- triclinic ordered Hf0.5Zr0.5O2 (space group P-1), W in an interstitial position, ordered phase of the alloy: r2SCAN with HSE06 band edges (remark: a lower state may be missing) zero-phonon energy for hole capture at a centre of charge +2 3.02 eV, lattice relaxation energy for hole capture by the +2 charge state 0.80 eV, mean phonon energy ħω for hole capture at q = +2 61 meV, S (Huang–Rhys, lower bound) for h⁺ capture at q = +2 13.1, classical barrier for nonradiative hole capture in charge state +2 1.53 eV, emission bandwidth at 300 K for hole capture by a center of charge +2 0.57 eV
- h-BN (space group P63/mmc), Sr on B's site: DD-RSH-CAM (remark: this method missed its lab check on levels) zero-phonon line for electron capture in charge state 0 3.77 eV, d_FC (electron capture, initial charge state 0) 0.85 eV, average phonon energy ⟨ħω⟩ for electron trapping at a defect of charge 0 127 meV, classical energy barrier to non-radiative electron capture by the defect in charge state 0 2.52 eV, emission maximum assuming radiative electron capture by a center of charge 0 2.92 eV, emission linewidth at 300 K for electron capture by the 0 charge state 0.78 eV
- beta-Si3N4 (space group P6_3/m), B on the Si site: r2SCAN with HSE06 band edges (remark: this method missed its lab check on levels) zero-phonon line for electron capture in charge state 0 4.73 eV, d_FC (electron capture, initial charge state 0) 0.81 eV, average phonon energy ⟨ħω⟩ for electron trapping at a defect of charge 0 93 meV, lower limit of the Huang-Rhys parameter for electron capture at q = 0 8.6, classical energy barrier to non-radiative electron capture by the defect in charge state 0 4.79 eV, emission linewidth at 300 K for electron capture by the 0 charge state 0.66 eV
- 4H-SiC, Cl on the C site, 2b site, CN = 4 (Si), d_avg = 1.88 Å: DD-RSH-CAM zero-phonon energy for hole capture at a centre of charge +2 1.91 eV, lattice relaxation energy for hole capture by the +2 charge state 0.40 eV, mean phonon energy ħω for hole capture at q = +2 71 meV, S (Huang–Rhys, lower bound) for h⁺ capture at q = +2 5.7, classical barrier for nonradiative hole capture in charge state +2 1.40 eV, emission maximum assuming radiative hole capture by a center of charge +2 1.51 eV
- tetragonal rutile SnO2, Ni on the Sn site: HSE06 (remark: this method missed its lab check on levels) zero-phonon energy for hole capture at a centre of charge -2 2.00 eV, lattice relaxation energy for hole capture by the -2 charge state 0.68 eV, mean phonon energy ħω for hole capture at q = -2 75 meV, S (Huang–Rhys, lower bound) for h⁺ capture at q = -2 9.0, classical barrier for nonradiative hole capture in charge state -2 0.65 eV, emission maximum assuming radiative hole capture by a center of charge -2 1.32 eV
- ferroelectric orthorhombic HfO2, N on the O site, 4a site, nearest neighbours 3 Hf + 1 O, d_avg = 2.21 Å: DD-RSH-CAM (remark: this method missed its lab check on levels) zero-phonon line for electron capture in charge state 0 4.01 eV, d_FC (electron capture, initial charge state 0) 1.28 eV, average phonon energy ⟨ħω⟩ for electron trapping at a defect of charge 0 52 meV, lower limit of the Huang-Rhys parameter for electron capture at q = 0 24.4, classical energy barrier to non-radiative electron capture by the defect in charge state 0 1.46 eV, emission maximum assuming radiative electron capture by a center of charge 0 2.73 eV
- hafnon (HfSiO4), W in an interstitial position: r2SCAN with HSE06 band edges (remark: a lower state may be missing; an unsure finite-size correction) zero-phonon line for electron capture in charge state +3 4.10 eV, d_FC (electron capture, initial charge state +3) 0.92 eV, average phonon energy ⟨ħω⟩ for electron trapping at a defect of charge +3 76 meV, lower limit of the Huang-Rhys parameter for electron capture at q = +3 12.1, classical energy barrier to non-radiative electron capture by the defect in charge state +3 2.74 eV, emission linewidth at 300 K for electron capture by the +3 charge state 0.66 eV
- wurtzite AlN (space group P63mc), Li on Al's site: HSE06 zero-phonon line for electron capture in charge state -1 3.78 eV, d_FC (electron capture, initial charge state -1) 0.75 eV, average phonon energy ⟨ħω⟩ for electron trapping at a defect of charge -1 77 meV, lower limit of the Huang-Rhys parameter for electron capture at q = -1 9.7, classical energy barrier to non-radiative electron capture by the defect in charge state -1 3.05 eV, emission maximum assuming radiative electron capture by a center of charge -1 3.03 eV
- ZrO2 (space group P42/nmc), B on O's site: r2SCAN with HSE06 band edges (remark: an unsure finite-size correction) zero-phonon energy for hole capture at a centre of charge +4 4.88 eV, lattice relaxation energy for hole capture by the +4 charge state 1.21 eV, mean phonon energy ħω for hole capture at q = +4 51 meV, S (Huang–Rhys, lower bound) for h⁺ capture at q = +4 23.5, classical barrier for nonradiative hole capture in charge state +4 2.79 eV, emission bandwidth at 300 K for hole capture by a center of charge +4 0.67 eV
- wurtzite GaN (space group P63mc), Ce on Ga's site: HSE06 (remark: not checked against measurements) zero-phonon energy for hole capture at a centre of charge 0 2.01 eV, lattice relaxation energy for hole capture by the 0 charge state 0.72 eV, mean phonon energy ħω for hole capture at q = 0 77 meV, S (Huang–Rhys, lower bound) for h⁺ capture at q = 0 9.3, classical barrier for nonradiative hole capture in charge state 0 0.58 eV, emission maximum assuming radiative hole capture by a center of charge 0 1.29 eV
- 2H-WSe2 (space group P6_3/mmc), Sc on the W site: r2SCAN+rVV10 with HSE06 band edges (remark: this method missed its lab check on levels) zero-phonon line for electron capture in charge state 0 1.06 eV, d_FC (electron capture, initial charge state 0) 0.02 eV, emission linewidth at 300 K for electron capture by the 0 charge state 0.08 eV
- wurtzite BeO, In on the Be site: HSE06 (remark: this method missed its lab check on levels) zero-phonon energy for hole capture at a centre of charge 0 6.38 eV, lattice relaxation energy for hole capture by the 0 charge state 1.24 eV, mean phonon energy ħω for hole capture at q = 0 100 meV, S (Huang–Rhys, lower bound) for h⁺ capture at q = 0 12.4, classical barrier for nonradiative hole capture in charge state 0 5.33 eV, emission maximum assuming radiative hole capture by a center of charge 0 5.14 eV
- B20 RuSi, F on the Si site: r2SCAN with HSE06 band edges (remark: an unsure finite-size correction; a charge may not be stable; this method missed its lab check on levels) zero-phonon energy for hole capture at a centre of charge 0 0.45 eV, lattice relaxation energy for hole capture by the 0 charge state 0.08 eV, emission bandwidth at 300 K for hole capture by a center of charge 0 0.15 eV
- zinc-blende BP (space group F-43m), Cl on P's site: DD-RSH-CAM zero-phonon line for electron capture in charge state +2 1.22 eV
- cadmoselite (CdSe), Al in an interstitial position: r2SCAN+rVV10 with HSE06 band edges (remark: a lower state may be missing; the guest may have taken a host atom's site) zero-phonon energy for hole capture at a centre of charge +1 0.83 eV, lattice relaxation energy for hole capture by the +1 charge state 1.08 eV
- CdI2-type HfS2, Ge on the Hf site: DD-RSH-CAM (remark: a charge may not be stable) zero-phonon energy for hole capture at a centre of charge -1 1.36 eV, lattice relaxation energy for hole capture by the -1 charge state 0.39 eV, mean phonon energy ħω for hole capture at q = -1 35 meV, S (Huang–Rhys, lower bound) for h⁺ capture at q = -1 11.1, classical barrier for nonradiative hole capture in charge state -1 0.61 eV, emission maximum assuming radiative hole capture by a center of charge -1 0.97 eV
- C (space group Fd-3m), Zr on C's site: HSE06 (remark: not converged with the cell's size) zero-phonon energy for hole capture at a centre of charge -1 4.79 eV, lattice relaxation energy for hole capture by the -1 charge state 0.26 eV, mean phonon energy ħω for hole capture at q = -1 45 meV, classical barrier for nonradiative hole capture in charge state -1 19.34 eV, emission maximum assuming radiative hole capture by a center of charge -1 4.52 eV, emission bandwidth at 300 K for hole capture by a center of charge -1 0.31 eV
- tetragonal ordered Ge0.25Si0.75 (space group P-4m2), Br on the Ge site, ordered phase of the alloy: r2SCAN with HSE06 band edges (remark: this method missed its lab check on levels) zero-phonon energy for hole capture at a centre of charge 0 0.72 eV
- trigonal LiNbO3, Ti on the Li site: DD-RSH-CAM (remark: this method missed its lab check on levels) zero-phonon energy for hole capture at a centre of charge +2 4.21 eV, lattice relaxation energy for hole capture by the +2 charge state 1.27 eV, mean phonon energy ħω for hole capture at q = +2 79 meV, S (Huang–Rhys, lower bound) for h⁺ capture at q = +2 16.2, classical barrier for nonradiative hole capture in charge state +2 1.69 eV, emission maximum assuming radiative hole capture by a center of charge +2 2.94 eV
- tungstenite (WS2) (space group P6_3/mmc), Cl on the S site: HSE06 (remark: this method missed its lab check on levels) zero-phonon energy for hole capture at a centre of charge 0 1.05 eV, lattice relaxation energy for hole capture by the 0 charge state 0.41 eV, mean phonon energy ħω for hole capture at q = 0 23 meV, S (Huang–Rhys, lower bound) for h⁺ capture at q = 0 17.6, classical barrier for nonradiative hole capture in charge state 0 0.24 eV, emission maximum assuming radiative hole capture by a center of charge 0 0.64 eV
- monoclinic ordered Ga0.125Al0.875N (space group Cm), W on the Ga site, ordered phase of the alloy: HSE06 zero-phonon line for electron capture in charge state +2 3.03 eV, d_FC (electron capture, initial charge state +2) 0.78 eV, average phonon energy ⟨ħω⟩ for electron trapping at a defect of charge +2 95 meV, lower limit of the Huang-Rhys parameter for electron capture at q = +2 8.2, classical energy barrier to non-radiative electron capture by the defect in charge state +2 1.62 eV, emission maximum assuming radiative electron capture by a center of charge +2 2.25 eV
- monoclinic ordered Sc0.125Al0.875N (space group Cm), Cr in an interstitial position, ordered phase of the alloy: HSE06 (remark: a lower state may be missing; this method missed its lab check on levels) zero-phonon line for electron capture in charge state +3 3.05 eV, d_FC (electron capture, initial charge state +3) 0.84 eV, average phonon energy ⟨ħω⟩ for electron trapping at a defect of charge +3 67 meV, classical energy barrier to non-radiative electron capture by the defect in charge state +3 1.45 eV, emission maximum assuming radiative electron capture by a center of charge +3 2.21 eV, emission linewidth at 300 K for electron capture by the +3 charge state 0.60 eV
- sinoite (Si2ON2), B on the N site: r2SCAN with HSE06 band edges zero-phonon line for electron capture in charge state 0 3.46 eV, d_FC (electron capture, initial charge state 0) 0.84 eV, average phonon energy ⟨ħω⟩ for electron trapping at a defect of charge 0 94 meV, lower limit of the Huang-Rhys parameter for electron capture at q = 0 8.9, classical energy barrier to non-radiative electron capture by the defect in charge state 0 2.05 eV, emission linewidth at 300 K for electron capture by the 0 charge state 0.68 eV
- β-Ga2O3 (space group C2/m), Pt on the Ga site, 4i Wyckoff site, 6 O neighbours, mean distance 2.00 Å: HSE06 (remark: a lower state may be missing) zero-phonon energy for hole capture at a centre of charge 0 3.54 eV, lattice relaxation energy for hole capture by the 0 charge state 1.55 eV, mean phonon energy ħω for hole capture at q = 0 58 meV, S (Huang–Rhys, lower bound) for h⁺ capture at q = 0 26.8, classical barrier for nonradiative hole capture in charge state 0 0.64 eV, emission maximum assuming radiative hole capture by a center of charge 0 1.99 eV
- trigonal YOF, Ru on the Y site: DD-RSH-CAM zero-phonon energy for hole capture at a centre of charge -1 4.73 eV, lattice relaxation energy for hole capture by the -1 charge state 1.31 eV, mean phonon energy ħω for hole capture at q = -1 66 meV, S (Huang–Rhys, lower bound) for h⁺ capture at q = -1 19.7, classical barrier for nonradiative hole capture in charge state -1 2.24 eV, emission maximum assuming radiative hole capture by a center of charge -1 3.42 eV
- bixbyite Y2O3, Mo in an interstitial position: r2SCAN with HSE06 band edges (remark: a lower state may be missing; an unsure finite-size correction; a charge may not be stable) zero-phonon energy for hole capture at a centre of charge +2 2.95 eV, lattice relaxation energy for hole capture by the +2 charge state 0.91 eV, mean phonon energy ħω for hole capture at q = +2 58 meV, S (Huang–Rhys, lower bound) for h⁺ capture at q = +2 15.5, classical barrier for nonradiative hole capture in charge state +2 1.15 eV, emission bandwidth at 300 K for hole capture by a center of charge +2 0.60 eV
- rutile (TiO2), Co in an interstitial position: r2SCAN with HSE06 band edges (remark: a lower state may be missing) zero-phonon energy for hole capture at a centre of charge +2 2.22 eV, lattice relaxation energy for hole capture by the +2 charge state 0.93 eV, mean phonon energy ħω for hole capture at q = +2 66 meV, S (Huang–Rhys, lower bound) for h⁺ capture at q = +2 14.1, classical barrier for nonradiative hole capture in charge state +2 0.44 eV, emission bandwidth at 300 K for hole capture by a center of charge +2 0.63 eV
- rhombohedral zinc indium gallium oxide ZnInGaO4 (space group R3m), Li on the Zn site: r2SCAN with HSE06 band edges + a polaron self-interaction correction (remark: this method missed its lab check on levels) zero-phonon line for electron capture in charge state 0 2.21 eV, d_FC (electron capture, initial charge state 0) 0.85 eV, average phonon energy ⟨ħω⟩ for electron trapping at a defect of charge 0 50 meV, lower limit of the Huang-Rhys parameter for electron capture at q = 0 16.9, classical energy barrier to non-radiative electron capture by the defect in charge state 0 0.54 eV, emission linewidth at 300 K for electron capture by the 0 charge state 0.56 eV
- α-Al2O3 (space group R-3c), Rh on Al's site: r2SCAN with HSE06 band edges zero-phonon energy for hole capture at a centre of charge -1 5.58 eV, lattice relaxation energy for hole capture by the -1 charge state 1.49 eV, mean phonon energy ħω for hole capture at q = -1 77 meV, S (Huang–Rhys, lower bound) for h⁺ capture at q = -1 19.3, classical barrier for nonradiative hole capture in charge state -1 2.80 eV, emission bandwidth at 300 K for hole capture by a center of charge -1 0.84 eV
- B3 AlSb, P on the Al site: r2SCAN+rVV10 with HSE06 band edges zero-phonon line for electron capture in charge state +1 0.98 eV, d_FC (electron capture, initial charge state +1) 0.13 eV, average phonon energy ⟨ħω⟩ for electron trapping at a defect of charge +1 30 meV, lower limit of the Huang-Rhys parameter for electron capture at q = +1 4.5, classical energy barrier to non-radiative electron capture by the defect in charge state +1 1.35 eV, emission linewidth at 300 K for electron capture by the +1 charge state 0.21 eV
- In3AlAs4 (space group P-43m), Mo on In's site, an ordered alloy: DD-RSH-CAM zero-phonon energy for hole capture at a centre of charge 0 0.80 eV, lattice relaxation energy for hole capture by the 0 charge state 0.22 eV, mean phonon energy ħω for hole capture at q = 0 23 meV, S (Huang–Rhys, lower bound) for h⁺ capture at q = 0 9.5, classical barrier for nonradiative hole capture in charge state 0 0.38 eV, emission maximum assuming radiative hole capture by a center of charge 0 0.58 eV
- diamond cubic Si (space group Fd-3m), substitutional Rh: r2SCAN with HSE06 band edges zero-phonon energy for hole capture at a centre of charge 0 0.62 eV